r2SCAN meta-GGA gives a (111)-oriented cubic HfIrSn surface (F-43m, No. 216) a surface formation energy of 1.59 J/m^2. Boltzmann equation in PET-OMat, on a structure that the potential relaxed and DFT didn't gives tetragonal O₄SbV (P-4, No. 81) (temperature: 300, grain: 50) a proportion of heat-carrying phonon scattering due to 4-phonon interactions at 300 K (Peierls-Boltzmann equation, machine-learning force field) of 2.0 %, a phonon MFP at 50% of cumulative κ_L at 300 K from the Boltzmann transport equation with an MLIP of 102.5 nm, an a-axis lattice thermal conductivity at 300 K (BTE, machine-learned potential) of 12.36 W/(m K), a MLIP-based phonon thermal conductivity in the b direction at 300 K from Boltzmann transport theory of 12.36 W/(m K), a phonon thermal conductivity along the c axis at 300 K from the BTE with an ML potential of 14.72 W/(m K) and a mean phonon thermal conductivity κ_ph at 300 K and 50 nm grain size from the Boltzmann transport equation with a machine-learned interatomic potential of 5.41 W/(m K). r2SCAN+D4 predicts that 1T-GeTe₂ has a daylight transmittance at a film thickness of 10 nm of 35 %, a hyperbolic bandwidth of 0.00 eV, a C* (CIE L*C*h) of 3, a lightness in CIE L*a*b* colour space of 72, an a* value of -2 and a b* color value (+ yellow, − blue) of 3. r2SCAN meta-GGA predicts that a (211)-oriented tetragonal Al₂Ge₅Ir₂Os surface (I4/mmm, No. 139) has a surface formation energy of 1.31 J/m^2.